First-principles data

[r2SCAN meta-GGA] (10-13)-oriented hexagonal Sc2Re3Os surface (P63/mmc, hexagonal): E_surf = 2.7 J/m^2
[r2SCAN meta-GGA] (230)-oriented monoclinic Ir6BeGa4Al surface (P21, monoclinic): E_surf = 2.0 J/m^2
[r2SCAN meta-GGA] (331)-oriented cubic Ta2ReCo surface (Fm-3m, cubic): E_surf = 3.1 J/m^2
[r2SCAN meta-GGA] (112)-oriented tetragonal Ti4CuGa11 surface (I4/mmm, tetragonal): E_surf = 1.1 J/m^2
[r²SCAN+rVV10] Mg4CdTe5 (I-4), (312) surface: E_surf = 0.5 J/m^2
[r²SCAN+rVV10] (001)-oriented tetragonal K3Ir4P4 surface (I4/mmm, tetragonal): E_surf = 0.2 J/m^2
[r²SCAN+rVV10] (211)-oriented triclinic ordered MgIn0.2Al1.8Te4 surface (P1, triclinic): E_surf = 0.5 J/m^2
[r2SCAN meta-GGA] Fe2MnSn (P4/mmm), (100) surface: E_surf = 1.5 J/m^2
[r²SCAN+rVV10] (011)-oriented orthorhombic CaTbGaTe4 surface (Pnma, orthorhombic): E_surf = 0.5 J/m^2
[r2SCAN meta-GGA] ScVRu2 (P4/mmm), (310) surface: E_surf = 2.4 J/m^2
[r2SCAN meta-GGA] Al8F25 (P-42m), (112) surface (remark: may be polar): E_surf = 0.9 J/m^2
[r2SCAN meta-GGA] (111)-oriented orthorhombic BaSc2Te4 surface (Pnma, orthorhombic): E_surf = 0.5 J/m^2
[r2SCAN meta-GGA] (11-1)-oriented monoclinic KAg3GaTa3O12 surface (P21/m, monoclinic): E_surf = 1.0 J/m^2
[r²SCAN+rVV10] (331)-oriented cubic Li5IrPt4In6 surface (F-43m, cubic): E_surf = 1.1 J/m^2
[r2SCAN meta-GGA] Be2GeSi5As4 (Cm), (010) surface: E_surf = 1.1 J/m^2
[r2SCAN meta-GGA] (010)-oriented monoclinic Ni35IrTe24 surface (Pm, monoclinic): E_surf = 0.8 J/m^2
[r2SCAN meta-GGA] (10-11)-oriented hexagonal MgNi3B2 surface (P6222, hexagonal), without spin polarization: E_surf = 2.4 J/m^2
[DFT (PBEsol)] (100)-oriented tetragonal LiTaGa2 surface (P4/mmm, tetragonal): E_surf = 1.5 J/m^2
[r2SCAN meta-GGA] (-111)-oriented triclinic K16B8O21 surface (P1, triclinic): E_surf = 0.4 J/m^2
[r²SCAN+rVV10] (21-31)-oriented rhombohedral KBa7Bi3Te3 surface (R3, rhombohedral) (remark: may be polar): E_surf = 0.6 J/m^2
[r2SCAN meta-GGA] (0001)-oriented trigonal AgAu2 surface (P-3m1, trigonal): E_surf = 0.8 J/m^2
[r2SCAN meta-GGA] (001)-oriented orthorhombic KC5 surface (Pmmm, orthorhombic): E_surf = 0.1 J/m^2
[r2SCAN meta-GGA] (112)-oriented perovskite YScO3 surface: E_surf = 1.4 J/m^2
[r2SCAN meta-GGA] I-Cu2WS4 (I-42m), (001) surface: E_surf = 0.0 J/m^2